Calculated properties

* a-In–Ga–Zn–O with cation ratio In:Ga:Zn = 5:1:3, In atom (bonded to 5 O; 3.62 Å from the defect) at an O vacancy holding one H (charge +1; as H on metal; the missing O was bonded to 1 In, 1 Ga and 1 Zn; nearest metals Ga at 1.7 Å, Zn at 1.8 Å, In at 2.3 Å, Zn at 3.4 Å and In at 3.5 Å): LAK on r2SCAN geometries (remark: such values missed their lab check, which had only other elements; a learned potential made the glass; the sign means little, as η is near 1) ¹¹⁵In C_Q -322 MHz
* ZrSi₂ (Cmcm, orthorhombic), Co(Si), the lowest of the inequivalent sites: RPBE on r2SCAN geometries Co site moment, m(Co) 0.59 μ_B
* a-In–Ga–Zn–O with cation ratio In:Ga:Zn = 1:3:6, O atom (bonded to 1 Ga and 3 Zn; 3.14 Å from the defect) at an O vacancy holding two H (charge 0; as two H on metals; the missing O was bonded to 4 Zn; nearest metals Zn at 1.8 Å, Zn at 2.1 Å, Zn at 2.4 Å, Zn at 2.8 Å and Ga at 3.4 Å): HSE06 on r2SCAN geometries (remark: such values missed their lab check; a learned potential made the glass) nuclear quadrupole coupling constant C_Q of ¹⁷O -1.07 MHz
* Si₂N₂O (Cmc2₁, orthorhombic), sinoite structure, axes c < b < a, in tension along [010], other stresses relaxed: r2SCAN E (small strain) 228 GPa
* Zn4SeS3 (P-43m), Ta on Zn's site, an ordered alloy: DD-RSH-CAM (remark: spin-orbit coupling matters here, and is left out; less sure for a partly filled d or f shell) (3+/2+) CTL above the VBM 0.86 eV, (3+/2+) CTL below the CBM 2.85 eV, (2+/+) CTL above the VBM 1.43 eV, (2+/+) CTL below the CBM 2.28 eV, (+/0) CTL above the VBM 3.13 eV, (+/0) CTL below the CBM 0.58 eV
* hexagonal La₂O₃, Sc(La), net spin 1 μB at charge +1 and 0 μB at charge 0: HSE06 (remark: such values missed their lab check) effective phonon energy ħΩ in charge state +1, along the +1/0 configuration coordinate 22 meV, structural relaxation energy of the q = 0 state from the atomic positions of the q = +1 state 1.10 eV, S (q = 0, from the q = +1 geometry) 37, effective phonon energy ħΩ in charge state 0, along the +1/0 configuration coordinate 24 meV, emission FWHM at 0 K for electron capture in charge state +1 0.46 eV
* gaseous NbI5, name: niobium pentaiodide: binary-encounter-Bethe (BEB) theory on G0W0 levels//ωB97X-D3(BJ) (remark: not checked against measurements) Maxwellian EII rate coefficient at kT_e = 2 eV 2.3e-15 m³/s, Maxwellian EII rate coefficient at kT_e = 3 eV 1.5e-14 m³/s, Maxwellian EII rate coefficient at kT_e = 5 eV 7.9e-14 m³/s, Maxwellian EII rate coefficient at kT_e = 10 eV 3.2e-13 m³/s
* single interstitial Ir atom in a-MgSiO₃, charge +3, mean over cells' lowest sites: r2SCAN (remark: this method missed its lab check; a learned potential made the glass) minimum interatomic distance to Ir 2.00 Å
* a-In–Ga–Zn–O with cation ratio In:Ga:Zn = 4:1:1, O atom (bonded to 4 In; 3.43 Å from the defect) at an O vacancy holding one H (charge -1; as H on metal; the missing O was bonded to 3 In; nearest metals In at 1.4 Å, In at 2.2 Å, In at 2.6 Å, In at 3.6 Å and Ga at 3.8 Å): LAK on r2SCAN geometries (remark: such values missed their lab check; a learned potential made the glass; metals trap two of the electrons, and in HSE06 such forms are almost never as stable as charge +1; includes a lasting rearrangement of the glass) nuclear quadrupole coupling constant C_Q of ¹⁷O -1.19 MHz
* Ta2AlC (P63/mmc), Re migration by the vacancy mechanism, on Al's site, paired with a vacancy of Al: PBEsol on r2SCAN geometries (remark: not checked against measurements) solute–vacancy binding energy (positive = attractive) 0.06 eV
* a-InGaO (In:Ga = 2:1), O atom (bonded to 4 In; 3.41 Å from the defect) at an O vacancy (charge +2; the missing O was bonded to 2 In and 1 Ga; nearest metals In at 2.0 Å, In at 2.1 Å, Ga at 2.4 Å, In at 2.9 Å and Ga at 3.4 Å): LAK on r2SCAN geometries (remark: such values missed their lab check; a learned potential made the glass; includes a lasting rearrangement of the glass) nuclear quadrupole coupling constant C_Q of ¹⁷O -3.05 MHz
* O vacancy near the interface of monoclinic-phase HfO₂(001) on an amorphous SiO₂ layer, 5.9 Å into the monoclinic HfO2 from interface 1: r2SCAN (remark: one site in one model; one charge is only metastable; the same calculation in HSE06 missed its lab check) Et − EV (-1/-2, m-HfO₂) 4.73 eV
* an adlayer of atomic O on Al-terminated D023-ZrAl3(110), 1.47 nm² cell: r2SCAN+rVV10//rev-vdW-DF2 (remark: not checked against measurements; the surface itself rearranges) adsorbate formation energy averaged over the layer, 21.1 nm⁻², with the chemical potential set by O₂(g) -4.81 eV, adsorbate formation energy averaged over the layer, 21.8 nm⁻², with the chemical potential set by O₂(g) -4.80 eV
* initially bare rutile GeO2(110), after replacing 1.9 O per nm² by S, reaction O(surface) + 1/2 S2(g) → S(surface) + 1/2 O2(g), 1.07 nm² cell: r2SCAN+rVV10 (remark: not checked against measurements; sensitive to the slab's thickness) avg. reaction energy, zero to current coverage 1.71 eV
* reaction Ir(Me-amd)(CO)2* → Ir(CO)2* + Me-amd* on Ir(111) precovered with 5.0 C2H5 per nm², 1.61 nm² cell, Me-amd: N,N'-dimethylacetamidinate: rev-vdW-DF2 (remark: the barrier may be far too high, as the path may not begin at the reactant's lowest pose; the saddle has no imaginary mode on a rigid slab; the saddle is mainly another motion than the bond's breaking) Ir-N bond length in the transition state (breaking bond) 2.11 Å, q_ads(TS), net Bader charge -0.31 e, ZPE correction to Ea,fwd 0.02 eV
* single Zr adatom at a type-A step edge (square microfacet) of Ru(0001): transition-state theory on RPBE with PBEsol's prefactor (remark: the same calculation in r2SCAN+rVV10 missed its lab check on barriers; the prefactor is assumed, and may be tenfold off) exchange-mediated step-descent rate per path, 25 °C 2.6e+06 s⁻¹, exchange-mediated step-descent rate per path, 100 °C 4.1e+07 s⁻¹, exchange-mediated step-descent rate per path, 250 °C 9.5e+08 s⁻¹, exchange-mediated step-descent rate per path, 400 °C 5.4e+09 s⁻¹
* InF₃(011̄2), ligand transfer F* + SiBr4 → Br* + SiFBr3, which hands Br to a top In atom (originally bonded to 6 F), 1.17 nm² cell: r2SCAN+rVV10 (remark: this method missed its lab check on barriers; a more strongly bound state lies off this path) Ea,overall (largest rise from any state to a later one, incl. desorption) 0.28 eV
* a-InGaO (In:Ga = 3:1), O atom (bonded to 3 In and 1 Ga; 3.27 Å from the defect) at an O vacancy holding one H (charge -1; as H on metal; the missing O was bonded to 4 In; nearest metals In at 1.7 Å, In at 2.3 Å, In at 2.4 Å, In at 2.7 Å and In at 3.2 Å): r2SCAN (remark: such values missed their lab check; a learned potential made the glass; it may ionize in a larger cell; metals trap two of the electrons, and in HSE06 such forms are almost never as stable as charge +1) nuclear quadrupole coupling constant C_Q of ¹⁷O -3.32 MHz, ηQ 0.18
* amorphous Ga2O3, Ga atom (bonded to 5 O; 3.10 Å from the defect) at interstitial H (charge -1; as H on metal; nearest metals Ga at 1.5 Å, Ga at 2.4 Å, Ga at 3.1 Å, Ga at 3.2 Å and Ga at 3.3 Å): r2SCAN (remark: such values missed their lab check; a learned potential made the glass; usually not the lowest form at this charge) ⁷¹Ga quadrupole coupling C_Q (eQV_zz/h) 11.5 MHz, ηQ 0.61
* HfZrO4 (P-1), interstitial Co, an ordered alloy, in the growth that favours it most, with chemical potentials relative to the elements of 0 eV for Co: r2SCAN with HSE06 band edges (remark: a lower state may be missing; an unsure finite-size correction; not checked against measurements) defect formation energy at the valence band maximum (q = +4) -5.21 eV
* reactant complex of the gas-phase abstraction Cu(P(CH3)3)Cp + H → Cu(P(CH2)(CH3)2)Cp + H2, doublet: ωB97X-D3(BJ) ΔS(298 K, 1 bar) relative to separated reactants -90.5 J/(mol K), length of the additional Cu-H bond between the two reactants 1.56 Å, Mayer bond order (MBO) of the additional Cu–H bond linking the reactants 0.87, net Hirshfeld charge on the first reactant moiety 0.22 e, summed atomic spin populations Σρ_spin of the reactant 1 fragment 0.80
* zinc-blende ZnS (F-43m), Al on Zn's site next to Na on Zn's site, charge 0, Cs symmetry, local vibrational mode: the highest of 5 found about its light atoms, mainly a stretch of S-Al: PBEsol at r2SCAN's lattice (remark: the defect has a further local mode, which wasn't calculated) harmonic frequency calculated in the 64-atom host supercell with one k-point 454 cm-1
* SiO₂ on Si₀.₅Ge₀.₅(001) pseudomorphic to Si, Si dangling bond (backed by two Si and one Ge, a centre of the Pb family) near the interface, 0.9 Å into the Si0.5Ge0.5 from interface 1, total charge 0, reaction: Si• + HF → Si-F + H: HISS (remark: one path at one site in one model; the released atom ends up bonded, not free; an end point may not be fully relaxed; the path dips below its end; not checked against measurements) energy change from the isolated neutral dangling bond and gaseous HF to the final state -0.15 eV
* a-SiOC (9 at.% C, H-free, Si₄₂C₁₀O₆₄ supercell), reaction Si-C + HCl → Si-Cl + H-C of one molecule with one Si-C bond, at one 1.89 Å bond picked as typical, with the attacked Si bonded to 2 O and 2 C, and the leaving C to 4 Si at angles of 84°, 103° and 112° to the bond: rev-vdW-DF2 on r2SCAN+rVV10 geometries (remark: the same calculation in r2SCAN+rVV10 missed its lab check on reaction energies; the glass is a bond-switching model; other bonds change too) reaction energy ΔE referenced to the isolated molecule and the bare glass, negative if favorable 1.93 eV
* α-Al2O3 (R-3c), Hf on Al's site next to Si on Al's site, charge +1, spin 1/2, about C3 symmetry: HSE06 (remark: this charge is never the stable one) total spin population on the Al atoms 0.02 electrons, total spin population on the Hf atoms 0.12 electrons, total spin population on the O atoms 0.44 electrons, total spin population on the Si atoms 0.42 electrons
* the gas-phase dissociative ionization e⁻ + AlMe(SMe) → AlMe + SMe⁺ (rearranged) + 2 e⁻: CCSD(T)//ωB97X-D3(BJ) (remark: not checked against measurements) thermochemical threshold at 0 K 10.16 eV
* amorphous Al2O3 on amorphous In3GaZn2O8, Zn atom (bonded to 2 O at 1.93 to 1.96 Å, 1 Zn at 2.57 Å and 1 Al at 2.64 Å; 1.7 Å from the defect's centre; 0.7 Å into the amorphous In3GaZn2O8 from the interface) at an O vacancy (charge 0; 0.4 Å into the amorphous Al2O3 from the interface) in a stack: PBEsol ΔSCF on HSE06 geometries (remark: atoms' shifts narrowly missed their lab check; one small model of the interface) core-level shift (CLS) of Zn 2p from its mean binding energy inside the pristine (defect-free) amorphous In₃GaZn₂O₈ 0.80 eV, Zn 2p core-level shift in the initial-state approximation, relative to the average for atoms inside the amorphous In₃GaZn₂O₈ in the absence of the defect 1.22 eV, final-state contribution to the Zn 2p core-level shift relative to the mean line inside defect-free amorphous In₃GaZn₂O₈ -0.42 eV
* hydroxylated monoclinic HfO2(-111), with 2.3 terminal OH, 2.3 bridging OH and 2.3 H2O per nm², surface Hf atom (bonded to 7 O; 2.0 Å below the adsorbate-free surface's top heavy atom) beside intact adsorbed Hf(NMe2)4, coverage 0.76 per nm²: r2SCAN on r2SCAN+rVV10 geometries (remark: at best metastable, as a reacted form is lower; a bond of the surface opens) ground-state QTAIM charge of Hf 2.67 e, Bader charge on Hf in the core-hole state, including the charge of the hole 2.82 e
* N vacancy with 2 H atoms added near the interface between Si₃N₄ and the polar faces of Al₀.₂₅Ga₀.₇₅N, 1.2 Å into the amorphous Si3N4 from interface 1, the metal face, (0001), of Al0.25Ga0.75N against Si3N4: TASK (remark: one site in one model; a metastable level in HSE06; the same calculation in HSE06 missed its lab check) 0/-1 trap level above the Al₀.₂₅Ga₀.₇₅N valence band edge 2.54 eV
* Ti₂AlC (P6₃/mmc, hexagonal), P interstitial migration, in the fastest direction, within the (001) plane: r2SCAN+rVV10 + harmonic transition-state theory on rescaled r2SCAN geometries and vibrations (remark: not checked against measurements; most of the impurity would be trapped at vacancies, so a measured diffusivity would be lower) log10 diffusivity (m²/s, T = 100 °C) -12.1, log10 diffusivity (m²/s, T = 400 °C) -9.5, log10 diffusivity (m²/s, T = 800 °C) -8.2, activation energy for diffusion from the Arrhenius slope at 400 °C 0.44 eV, log10 of the diffusion pre-exponential factor D0 (m²/s) at 400 °C -6.2
* TaN–monoclinic HfO₂–TaN junction with all three layers (001)-oriented, Hf atom (bonded to 5 O at 1.98 to 2.68 Å and 1 N at 2.10 Å; 2.6 Å from the defect's centre; 2.5 Å into the monoclinic HfO2(001) from the electrode's outer plane) at an O vacancy (1.9 Å into the monoclinic HfO2(001) from the electrode's outer plane) in a stack: PBEsol ΔSCF on r2SCAN geometries (remark: atoms' shifts narrowly missed their lab check; one small model of the interface; the stack has a lower, rebuilt form; atoms move off their sites; without the defect, a final state screened by an electron from the metal, up to 1 eV under the poorly screened one; a final state screened by an electron from the metal, up to 1 eV under the poorly screened one; the frozen core made Hf's shifts 21% too large in test molecules) defect-induced shift in the Hf 4f binding energy of the same atom -0.43 eV, Hf 4f ΔBE, initial-state part (with defect minus without, same atom) -0.42 eV, final-state component of the Hf 4f CLS vs. the same atom in the defect-free cell -0.01 eV
* Ga–O bond cleavage in the gallium silicate cluster model Ga(OH)₂(H₂O)–OSi(OH)₃ by HF with H₃O⁺ in aqueous solution, 3 further explicit waters, etchant at 1 mol/L, its parts already together, a path on which the metal first binds the new group: LC-ωPBE-D3(BJ)/SMD//B3LYP-D4 (remark: this method missed its lab check; the change with temperature is unreliable; the metal has fewer neighbors than in many solids, so may react far more easily than its film; the metal may hold too few waters; ωB97M-V's barriers on metals are below measured ones; forms with a further bridge, which can be much lower, were left out) log10 of the pseudo-first-order Eyring rate constant per bond in s⁻¹ at 80 °C and 1 mol/L preassociated etchant 6.1